Computed values

compound	space group	system	functional	remark	result
CuK2P2Rb3	R-3m	-	r²SCAN	-	volume 30.8 Å³/atom
MoO6Ra2Y	Fm-3m	(1 1 0)-oriented surface, slab thickness = 8.9 Å	r²SCAN	-	mean distance to the nearest neighbour 2.154 Å; distance between the film's outermost nuclei 8.461 Å; shortest distance between two atoms 1.779 Å
CNbTi2	C2/m	-	PET-OMat-S (machine-learned potential)	-	shear modulus (Hill average) 42.89 GPa; Young's modulus (Hill average) 116.8 GPa; Poisson's ratio (Hill average) 0.361; longitudinal speed of sound in a polycrystal 5.847 km/s; transverse speed of sound in a polycrystal 2.726 km/s; elastic Debye temperature 375.3 K
CaIn6Pd6	C2/m	neutral vacant Pd site (VPd) (site 2 of 2), 26-atom supercell, referenced to the pure elements	WC	doubtful: it includes the strain energy of another functional's geometry	formation energy 1.59 eV
Li2TeCl6	P-31m	sheet, 3 layers	r2SCAN+D3(BJ)	-	cleavage energy 0.20 J/m2
K2NaCrF6	Fm-3m	(110) surface, 11.7 Å film	LDA	-	ionization potential 4.54 eV
Hf2S5Te3Zr2	Pm	-	SCAN+rVV10	-	density of states within about 0.4 eV of the Fermi level 0.150 states/eV per atom
GeLa2Ni2Si	P4mm	-	rev-vdW-DF2	-	density of states within about 0.4 eV of the Fermi level 0.843 states/eV per atom
B2PSb	R3m	neutral Sb vacancy (site 1 of 2), 32-atom cell	LDA	-	net spin moment of the cell 0.998 μB; largest spin moment on one atom 0.245 μB
Hf2Se2Te4Zr	P3m1	As on the Se site (AsSe) (next to 3 Zr), 1 out of 8	MS-B86bl	doubtful: it includes the strain energy of another functional's geometry	substitution energy 1.49 eV
GeTaV	P4/nmm	(1 0 0)-oriented surface, slab thickness = 3.6 Å	PET-OMat-S (machine-learned potential)	-	surface energy 2.18 J/m2
Cr2O8RbSc	C2/m	neutral vacant Sc site (VSc), supercell of 48 atoms	r²SCAN	doubtful: the cell, or its vacuum, may be too small for this result	net spin moment of the cell 1 μB; largest spin moment on one atom 0.109 μB
GePd3Si2TiZr2	Imm2	-	SevenNet-l3i5 (machine-learned potential)	-	transverse speed of sound in a polycrystal 2.216 km/s; elastic Debye temperature 281.4 K
AsBr6Fr2Na	Fm-3m	neutral vacant Na site (VNa), 40-atom supercell, referenced to the pure elements	PET-MAD-S 1.6+D3(BJ) (machine-learned potential)	-	formation energy 2.31 eV
AsAuTe	C2/m	(1 0 0)-oriented surface, slab thickness = 11.5 Å	HSE06	-	calculated band gap 0.00 eV
keithconnite (Pd20Te7)	-	I on the Te site (ITe) (12-fold site), 1 out of 14	r²SCAN	-	lattice constant a 11.97 Å; lattice constant c 11.24 Å; mean distance from the doped site to its 12 nearest neighbours 2.963 Å; change in volume per atom 0.078 %
RhPtAg	P4/nmm	Cu substituting for Ag, 25% Cu	vdW-DF3-opt1	-	density of states within about 0.4 eV of the Fermi level 0.970 states/eV per atom
Hg3MgTe4	I-42m	-	r2SCAN+D3(BJ)	-	calculated widest gap near the Fermi level 0.438 eV; calculated gap between filled and empty levels 0.438 eV
HgK2Te2	C2/m	-	r²SCAN	-	calculated band gap 1.94 eV
FeRuSi	Cmcm	(1 0 0)-oriented surface, slab thickness = 3.8 Å	PBEsol+DMFT	-	largest lasting moment of a d shell in the paramagnet 1.475 μB; largest instantaneous moment of a d shell 2.235 μB; mass enhancement of the quasiparticles 2.620
Ir2In5	C2/c	(001) surface, 11.4 Å film	LDA	-	work function 4.15 eV
GaInPt4Y2	P-3m1	-	r²SCAN	-	formation energy -1.10 eV/atom
Pt3Al	I4/mcm	Au substituting for Al, 1 in 8	HSE06	-	density of states within about 0.4 eV of the Fermi level 0.535 states/eV per atom
GaSc4SeTe2	P2/m	neutral interstitial Te (Te_{i}), supercell of 32 atoms	MS-PBEl	doubtful: a label or description may not fit the structure that was computed	density of states within about 0.4 eV of the Fermi level 0.449 states/eV per atom